Computed values

formula & space group & case & theory & remark & result \\
\hline
the reaction Cu(hfac)(cod)* → Cu(CF3C(O)CC(CF3)O)(cod)* + H* on Al-terminated θ-CuAl2(001) precovered with 21.9 Cu per nm² & - & 1.83 nm² cell, cod: 1,5-cyclooctadiene, hfac: hexafluoroacetylacetonate & optB88-vdW//rev-vdW-DF2 & the same calculation in rev-vdW-DF2 missed its lab check on clean surfaces' barriers; the barrier may be far too high, as the path may not begin at the reactant's lowest pose; counts from the reactant's rearranged layer; the top may be too high, as its layer is in a higher form than the reactant's; the layer is metastable & energy of the transition state relative to the gas-phase reactant -0.77 eV \\
amorphous InGaZnO₄ slab bearing 6.9 OH per square nanometer of surface & - & loss peak (mostly the O-H stretch of weakly hydrogen-bonded OH bonded to Ga) in the infrared difference spectrum (after less before, reacting groups only, field normal to the surface, 20 cm-1 line width) of the step O-H* + SiMe3(NMe2) → O-SiMe3* + HNMe2, supercell cross-section 1.2 nm² & r²SCAN+rVV10 & not checked against measurements; one small patch, and a learned potential made the glass; the product may have lower forms & infrared intensity lost (per cell, as that of one line of the same height) 1.0 km/mol \\
nitrogen interstitial close to the amorphous HfO₂/amorphous InGaZn₄O₇ interface & - & 0.6 Å into the amorphous HfO2 from interface 2, bonded to 3 O at charge +5, bonded to 1 Hf + 1 In + 1 O + 1 Zn at charge -1, Fermi level at the VBM of amorphous InGaZn4O7, against N2 molecules & HISS & one site in one model; includes a wider rearrangement of the stack; not checked against measurements & formation energy (charge +1) 0.93 eV; formation energy (charge 0) 3.80 eV \\
hexagonal Ti₂AlC & #194 & V_Ti–Cl complex, Cl with 3 Ti neighbors, one Al vacates its site to form the antisite Al_Ti, incl. vacancy formation, μ_Cl from the HCl/H₂ couple, μ_Ti from pure Ti & RPBE on rescaled r²SCAN geometries & not checked against measurements & solution energy (without zero-point energy) 2.83 eV; solution energy (with zero-point energy from r2SCAN) 2.82 eV \\
monoclinic HfO2 & P21/c & Lu on Hf's site next to a vacancy of O, on the O site with 3 Hf neighbours at a mean 2.08 Å, net spin 1 μB at charge 0 and 0 μB at charge -1 & HISS & such barriers missed their lab check, and real ones can be far lower & classical capture barrier from the configuration-coordinate curves (electron capture at charge 0) 0.04 eV; Marcus capture barrier (electron capture at charge 0) 0.03 eV \\
wurtzite zinc(II) oxide & #186 & point defect Pd_Zn, net charge +2, S = 1 spin state, roughly trigonal (C_3v) & r²SCAN on HSE06 geometries & - & net spin on all the O atoms 1.02 electrons; net spin on all the Pd atoms 0.88 electrons; net spin on all the Zn atoms 0.10 electrons \\
the reactant complex of the gas-phase abstraction Nb(CH3O)5 + NH2 → Nb(CH3O)4(HCHO) + NH3 & - & doublet & PW6B95-D3(BJ)//ωB97X-D3(BJ) & not checked against measurements & enthalpy at 298 K relative to the separated reactants -47.8 kJ/mol \\
Ta2N & P-31m & Mg migration by the interstitial mechanism & r²SCAN & - & Bader charge of Mg (at the transition state) 1.32 e; magnetic moment of Mg (at the transition state) 0 μB; relaxation volume (at the transition state) 16.3 Å³; shortest Mg-Ta distance (at the transition state) 2.24 Å; shortest Mg-N distance (at the transition state) 2.67 Å \\